DFT results

Mg₂Sc₃Pd₄, slab model of the (0001) surface, film thickness ~9 Å, plane indexed on the ordered lattice by SOGGA -> WF 2.75 eV
ZrNbMn2 [P4/mmm], (110) surface, 6.5 Å film by r2SCAN (remark: doubtful) -> WF 4.18 eV
rubidium trichlorostannate [Amm2], (010) surface, t_film = 15.2 Å by HSE06 (remark: doubtful: it includes the strain energy of another functional's geometry) -> surface energy σ -0.08 J/m²
Ta₃Ti₂Ru₇ [P3̄m1] by r2SCAN -> volume per atom 15.6 A^3/atom
BaLaAu4, (11-20) film, about 7 Å thick (on the ordered crystal's own axes), with Cu for the outermost Au by PBEsol -> DOS near E_F (about ±0.2 eV) 0.574 states/eV per atom
ordered Hf₀.₅Zr₀.₅S₂, neutral V(Hf) defect in a sheet, simulation box of 24 atoms by HSE06 -> valence band maximum below the vacuum level 6.99 eV
titanium(II) telluride [P4/nmm], 2D form, 2-layer-thick film by r²SCAN+D3(BJ) -> WF 3.82 eV
Y₂Pd₄Sn [R3̄m], (101̄1) surface, t_film = 3.9 Å by TM (remark: doubtful: it includes the strain energy of another functional's geometry) -> surface energy σ 1.77 J/m²
Pt9Ge5As [Pm], close pair by r2SCAN -> DOS near E_F (about ±0.4 eV) 0.370 states/eV per atom
Pd2Zn5 [P4/mbm], (100) surface, 4.4 Å film by HSE06 -> calculated band gap E_g 0.00 eV
kesterite copper zinc tin sulphide, Pb(Zn) defect, substitution level 1/4 by BEEF-vdW -> calculated gap between the highest occupied and lowest unoccupied levels 0.229 eV
SnGe3 [R3m], (11-20) surface, 8.3 Å film, hydrogen-capped by r2SCAN -> valence band maximum below the vacuum level 4.57 eV
ZnTiNb₂O₈ [P2], neutral Tiᵢ defect, simulation box of 24 atoms by OFR2 -> total spin magnetic moment of the cell 2.017 Bohr magnetons, maximum atom-resolved spin moment 0.723 Bohr magnetons
LiBrF4 [I-4], S substituting for Br, 12.5% S by AM05 -> total spin magnetic moment of the cell 1 Bohr magnetons, maximum atom-resolved spin moment 0.418 Bohr magnetons
Mo₄MgAl₁₉ [C2], distant dopant pair by vdW-DF3-opt2 -> DOS near E_F (about ±0.4 eV) 0.238 states/eV per atom
CsRu₂As₂ [I4/mmm], (101) surface, t_film = 7.7 Å by HSE06 (remark: doubtful: it includes the strain energy of another functional's geometry) -> surface energy σ 1.02 J/m²
BaMg₂Ag₄Zn [R3̄m], (112̄0) surface, t_film = 6.9 Å by PBEsol -> DOS near E_F (about ±0.2 eV) 0.515 states/eV per atom
molybdenum mononitride [P3m1], H(N) defect, substitution level 1/18 by r²SCAN+SOC (remark: doubtful: it includes the strain energy of another functional's geometry) -> substitution energy E_sub 0.26 eV
RbInAs [C2/m], Pb substituting for In, 1 in 12 by HSE06 -> calculated max. energy gap near E_F 0.393 eV, calculated gap between the highest occupied and lowest unoccupied levels 0.000 eV
HfTi₃N [Amm2] by PBEsol -> DOS near E_F (about ±0.4 eV) 0.921 states/eV per atom, Γ-point frequency of the computational cell's topmost phonon branch 573.2 cm-1
cubic tin(IV) oxide [Pa3̄] by PBEsol -> median optical transition energy 6.914 eV
Ag₂HgSiSSe₃ [Cm], Br(S) defect, substitution level 1/4 by HSE06 -> substitution energy E_sub 0.74 eV
Sr2RuGa [R3m], Al substituting for Ga, 25% Al by r2SCAN -> DOS near E_F (about ±0.4 eV) 0.642 states/eV per atom
KCaBrI2 [P21/m], (010) surface, 9.2 Å film by SCAN+rVV10 -> EA 2.02 eV